compound  symmetry  case  functional  remark  result  experiment
δ′-NbN  P63/mmc  Cl substituting for N, 1 in 18  DFT (LDA)  -  density of states N(E) averaged over approximately EF ± 0.4 eV 0.250 states/eV per atom  -
KGdO2  R-3m  (11-20) surface, 7.0 Å film  DFT-r2SCAN  -  magnetization M 1.75 μ_B/atom  -
intermetallic Fe4Co3NiAl8  Pm-3m, no. 221  -  PET-OMat-S (machine-learned potential)  -  enthalpy of formation -0.49 eV/atom  -
SiSn  P63/mmc  -  DFT-PBEsol  -  lattice constant a 3.794 Å; c-axis lattice parameter 7.045 Å; density ρ 5.551 g cm⁻³; average nearest-neighbor distance 2.811 Å; shortest interatomic contact 2.811 Å  -
intermetallic YAuSn  P63mc, no. 186  neutral vacancy on the Sn sublattice, 36 atoms per supercell  DFT-PBEsol  -  density of states N(E) averaged over approximately EF ± 0.4 eV 0.336 states/eV per atom  -
rubidium cadmium mercury arsenide RbCdHg3As3  Pmm2, no. 25  -  DFT-PBE  -  density ρ 7.734 g cm⁻³; average nearest-neighbor distance 2.893 Å; lattice constant a 5.183 Å; lattice parameter b 5.237 Å; c-axis lattice parameter 8.103 Å; average distance from Hg to its 5 nearest neighbors 2.983 Å  -
SnGe4Se2Te3  Cm  (010) surface, 4.1 Å film  DFT-PBE  -  electron affinity 3.87 eV  -
B1 SrSe  -  -  HSE03  -  theoretical band gap 2.87 eV  optical gap = 3.73 eV (NaCl type, 300 K, absorption edge)
Sb2Se2Te  R3m, no. 160  Bi incorporated on the Te sublattice, 1 in every 7 substituted  r2SCAN+D3(BJ)  -  substitution energy E_sub 0.66 eV  -
(100) In5AsSb4 surface  I-4m2, no. 119  4.7 Å thick layer  DFT-r2SCAN  doubtful: it includes the strain energy of another functional's geometry  surface energy 0.38 J/m²  -
vanadium sulfide VS2  P-3m1, no. 164  -  LDA (VWN)  -  density of states N(E) averaged over approximately EF ± 0.2 eV 0.679 states/eV per atom; average Fermi velocity 3.458 10⁵ m/s  -
GeSiO4  Cmmm  (010) surface, 12.3 Å film  PBE0@PBE  -  theoretical band gap 4.99 eV  -
Ti4CN3  R-3m, no. 166  -  DFT-r2SCAN  -  density of states N(E) averaged over approximately EF ± 0.2 eV 0.365 states/eV per atom  -
Ti2ZnSi  Pmmm  (110) surface, 9.0 Å film  optB88-vdW  -  work function φ 4.70 eV  -
(100) intermetallic FeCo2Ni2 surface  C2/m, no. 12  3.5 Å thick layer  DFT-PBEsol  -  surface energy 2.87 J/m²  -
TaRu2Al  P4/mmm  (110) surface, 8.8 Å film  DFT (LDA)  -  theoretical band gap 0.00 eV  -
KNa3Se2  C2/m  -  PBE+D3  doubtful  hole conductivity effective mass (directional harmonic mean) 1.702 mₑ  -
(100) intermetallic RuCuAl4 surface  I422, no. 97  8.9 Å thick layer  DFT-PBEsol  -  surface energy 1.84 J/m²  -
rock-salt SnTe  Fm-3m  (001) surface, 9.4 Å film  rSCAN  doubtful: it includes the strain energy of another functional's geometry  surface energy 0.23 J/m²  -
gamma-MoC  P-6m2  Fe substituting for Mo, 25% Fe  SCAN  -  density of states N(E) averaged over approximately EF ± 0.4 eV 0.270 states/eV per atom  -
(001) intermetallic NiAl2 surface  Immm, no. 71  8.0 Å thick layer  DFT-r2SCAN  doubtful: it includes the strain energy of another functional's geometry  surface energy 1.80 J/m²  -
iron carbide Fe3C2  I4/mmm, no. 139  (110) surface plane, 4.0 Å thick layer  SevenNet-l3i5 (machine-learned potential)  -  surface energy 0.56 J/m²  -
vanadium cobalt nickel silicide VCoNiSi3  R3m, no. 160  (11-20) surface plane, 5.7 Å thick layer  DFT-PBEsol  -  average nearest-neighbor distance 2.271 Å; z_max − z_min of the slab's atomic positions 3.880 Å; shortest interatomic contact 2.233 Å  -
strontium lead niobium oxide SrPbNb2O6  Fm-3m, no. 225  -  DFT (LDA)  -  average volume per atom 12.8 Å³/atom  -
(100) α-cristobalite GeO2 surface  -  7.4 Å thick layer  HSE06@PBE  -  electron affinity 4.33 eV  -
ZrPtS2Se2  Pm, no. 6  -  MS2  -  me* 0.39 mₑ  -
tantalum niobium oxide TaNbO5  P2/m, no. 10  -  DFT-PBEsol  -  theoretical widest gap in the density of states around EF 2.561 eV; theoretical E_gap (HOMO-LUMO) 2.561 eV  -
molybdenum cobalt boride MoCo2B4  Immm, no. 71  (001) surface plane, 6.2 Å thick layer  DFT-r2SCAN  -  surface energy 2.62 J/m²  -
(010) gamma-TeO2 surface  -  10.2 Å thick layer  MS2  doubtful: it includes the strain energy of another functional's geometry  surface energy 0.37 J/m²  -
ZrSnSe2Te2  Pm  sheet, 2 layers  PBE+D3(BJ)  doubtful  work function φ 5.39 eV  -
In4Al3GaS2Se6  P3m1, no. 156  -  B3LYP  -  theoretical band gap 2.08 eV  -
Be2Cr  P63/mmc  (10-10) surface, 7.3 Å film  vdW-DF-cx  doubtful  density of states N(E) averaged over approximately EF ± 0.2 eV 0.595 states/eV per atom  -